First-principles data

RPBE ΔSCF on r2SCAN+rVV10 geometries predicts that an N atom (bonded to 2 C, and to 2 Mo of the surface) of intact adsorbed pyridine on p(2×1)-O/Mo(110) (0.5 ML, threefold hollow) (coverage 0.89 per nm²) (remark: not checked against measurements) has a core-level N 1s binding-energy shift (relative to N bonded to 2 C in gaseous pyridine, after adding the adsorbate-free surface's work function) of -0.37 eV.
r2SCAN gives interstitial Li (Li_i) diffusion in zinc-blende InP (path: the lowest for long-range travel, charge +1) (remark: this method missed its lab check) a lowest principal value of the saddle's elastic dipole less the ground state's orientation average (positive if it expands the crystal) of -0.6 eV, a middle principal value of the saddle's elastic dipole less the ground state's orientation average (positive if it expands the crystal) of 1.2 eV and a highest principal value of the saddle's elastic dipole less the ground state's orientation average (positive if it expands the crystal) of 1.2 eV.
ωB97M-V//ωB97X-D3(BJ) predicts that the gas-phase ion-pair formation e⁻ + Ir(MeCp)(C2H4)2 → Ir(MeCp)(C2H4)⁻ + C2H4⁺ + e⁻ (remark: not checked against measurements) has a thermochemical threshold energy at 0 K of 11.48 eV.
r2SCAN ΔSCF gives an In atom (with a share of the trapped electrons; neighbours O at 2.11, 2.15, 2.16 and 2.16 Å; nearest metal In at 3.05 Å; 1.97 Å from the defect) at an O vacancy (charge 0; the missing O was bonded to 4 In; nearest metals In at 2.0 Å, In at 2.0 Å, In at 2.5 Å, In at 3.0 Å and Zn at 3.4 Å) in amorphous multicomponent oxide with In, Ga and Zn cations in a mole ratio of 10:1:1 (remark: not checked against measurements; a learned potential made the glass; it may ionize in a larger cell) a core-level In 3d binding-energy shift (relative to its element's mean in the defect-free film) of -0.52 eV.
HSE06 ΔSCF on r2SCAN+rVV10 geometries gives a Ga atom (bonded to 3 C, and to Si of the surface) of intact adsorbed GaMe3 on bare Si(100) slab with p(2×2) dimer buckling (coverage 0.85 per nm²) (remark: its lab check passed, but had no case like this; its calibration, in a metal, may not carry over; at best metastable, as a reacted form is lower) a core-level Ga 2p3/2 binding energy (from the vacuum level of the adsorbate-free surface, calibrated to one measured line) of 1120.09 eV.
LC-ωPBE-D3(BJ)/SMD//B3LYP-D4 gives wet-chemical Si-Si bond oxidation by aqueous peracetic acid in a SiH2(OH)-SiH2OH cluster representing silicon (3 further explicit waters, etchant at 1 mol/L, multistep oxidation) (remark: this method missed its lab check) a Gibbs energy of the reactant complex relative to the separated reactants (25 °C) of 21.1 kJ/mol, a Gibbs energy of the first transition state relative to the separated reactants (Si-O forms and 2 H transfers, 25 °C) of 62.2 kJ/mol, a Gibbs energy of the intermediate relative to the separated reactants (adduct, 25 °C) of 63.0 kJ/mol, a Gibbs energy of the second transition state relative to the separated reactants (Si-O forms, Si-Si breaks and O-O breaks, 25 °C) of 87.8 kJ/mol and a Gibbs energy of the product complex relative to the separated reactants (25 °C) of -551.5 kJ/mol.
PBE0-D3(BJ) gives the gas-phase reaction GaEt3(NH3) → GaEt3 + NH3 a Ga-N distance to the leaving ligand in the reactant of 2.194 Å, a total Wiberg-Mayer bond order to the leaving ligand of 0.39, a relaxed force constant of the bond that breaks of 63 N/m, a Bader charge on the leaving ligand in the reactant of 0.10 e and an electronic dissociation energy to unrelaxed fragments of 90 kJ/mol.
rev-vdW-DF2 on r2SCAN+rVV10 geometries predicts that one Ar atom in non-crystalline HfO2 (at one cell's lowest site, centred 2.48 Å from the nearest atom of the undisturbed glass, closest contact Ar to O 2.66 Å) (remark: not checked against measurements; a learned potential made the glass) has a solution energy (from the free gas, negative if bound) of 0.93 eV.